Y2Cu3Ga5 in Ibam / r2SCAN / field gradient Vzz (Y): 3.64 ×10²¹ V/m² / field gradient's asymmetry (Y): 0.13
Sr3Ca2LaTe6 in C2/m, no. 12 / r²SCAN+rVV10 / states at the Fermi level per eV per atom of its element (Sr 4d): 0.28 / states at the Fermi level per eV per atom of its element (Ca 3d): 0.17 / states at the Fermi level per eV per atom of its element (La 5d): 1.16 / states at the Fermi level per eV per atom of its element (La 4f): 0.12 / states at the Fermi level per eV per atom of its element (Te 5s): 0.001 / states at the Fermi level per eV per atom of its element (Te 5p): 0.030
Na2MnGeO4 in Pc / r²SCAN+U / bulk over shear modulus: 2.81 / longitudinal sound speed: 5.51 km/s / transverse sound speed: 2.71 km/s / mean sound speed: 3.04 km/s / Debye temperature: 377 K / minimum lattice thermal conductivity: 1.1 W/(m K)
Ta3V2B6 in Cmmm / r2SCAN / absorption of a small sphere in water (400 to 700 nm): 14 μm²/μm³ / absorption of a small sphere in water (700 to 1350 nm): 5.3 μm²/μm³
orthorhombic Ti3Sn / r2SCAN / states at the Fermi level per eV per atom of its element (Ti 3d): 0.67 / states at the Fermi level per eV per atom of its element (Sn 5s): 0.004 / states at the Fermi level per eV per atom of its element (Sn 5p): 0.078
Pt3Zn2Al in P-3m1 / r2SCAN / reflectance (450 nm): 38 % / reflectance (550 nm): 52 % / reflectance (633 nm): 64 % / reflectance (650 nm): 66 %
C5H5NO2 in P212121, no. 19 / r²SCAN+rVV10 shifted to the HSE06 gap / onset of direct absorption at 1 per μm: 4.73 eV / calculated onset above band gap: 0.01 eV / onset of direct absorption at 10 per μm: 4.74 eV / direct absorption at 589 nm: 0.00 per μm / efficiency of an ideal solar cell 0.5 μm thick by direct absorption: 0.0 %
Mg4NiO5 in C2/m, no. 12 / r²SCAN+U / bulk over shear modulus: 1.35 / longitudinal sound speed: 9.07 km/s / transverse sound speed: 5.54 km/s / mean sound speed: 6.11 km/s / Debye temperature: 867 K / minimum lattice thermal conductivity: 2.5 W/(m K)
Yb3Ge5 in P-62m, no. 189 / r2SCAN / unscreened plasma energy of free electrons: 2.76 eV / lowest plasmon: 14.96 eV / sunlight absorbed by an opaque piece: 44 % / daylight through a 10 nm film: 17 % / width of hyperbolic range: 0.00 eV / mean interband ε2 from 800 to 2500 nm: 35
Y4AsS3 in I4/mmm / r2SCAN / volume: 22.0 Å³ per atom
Ca2MgSn8 in P4/mmm, no. 123 / r2SCAN / width of hyperbolic range: 0.00 eV / mean interband ε2 from 800 to 2500 nm: 63
ZrPd4Zn2In in P4/mmm, no. 123 / r2SCAN / interband ε2 (3 eV): 16 / interband ε2 (5 eV): 7.6
SrIr2InSn in P4/nmm / r2SCAN / interband ε2 (0.5 eV): 51 / interband ε2 (0.75 eV): 55 / interband ε2 (1 eV): 31 / interband ε2 (1.25 eV): 26 / interband ε2 (1.5 eV): 22 / interband ε2 (2 eV): 18
BaPtSn4 in Cmcm, no. 63 / r2SCAN / reflectance (450 nm): 60 % / reflectance (550 nm): 62 % / reflectance (633 nm): 66 % / reflectance (650 nm): 66 %
LiMnFeF6 in P321 / r²SCAN+U / effective density of valence states at 300 K: 1.2e+20 per cm³ / distance to the next valence band of its spin: 0.00 eV / distance to the valence top of the other spin: 2.07 eV
K3Pb2US6 in C2/m / r²SCAN+rVV10 / calculated band gap: 1.48 eV